First-principles data

formula, symmetry, theory, result
K2YbMoO4(PO4), Ibca, r2SCAN, quadrupole coupling size (Mo) 1.69 MHz; highest NQR line (Mo) 0.466 MHz; field gradient Vzz (P) 1.74 ×10²¹ V/m²; field gradient's asymmetry (P) 0.09
CoIn3Sc3Sn2, P-62m, r2SCAN, quadrupole coupling size (Co) 41.5 MHz; highest NQR line (Co) 8.90 MHz; field gradient Vzz (In) -13.1 ×10²¹ V/m²; field gradient's asymmetry (In) 0.13; quadrupole coupling size (In) 245 MHz; highest NQR line (In) 40.8 MHz
BiPdSb, P21/m, r2SCAN+rVV10, quadrupole coupling size (Bi) 60.0 MHz; highest NQR line (Bi) 9.55 MHz; field gradient Vzz (Sb) 7.13 ×10²¹ V/m²; field gradient's asymmetry (Sb) 0.36; quadrupole coupling size (Sb) 93.6 MHz; highest NQR line (Sb) 27.4 MHz
KScSe2, R-3m, r2SCAN+rVV10, quadrupole coupling size (Sc) 1.06 MHz; highest NQR line (Sc) 0.228 MHz; field gradient Vzz (Se) -0.88 ×10²¹ V/m²; field gradient's asymmetry (Se) 0.00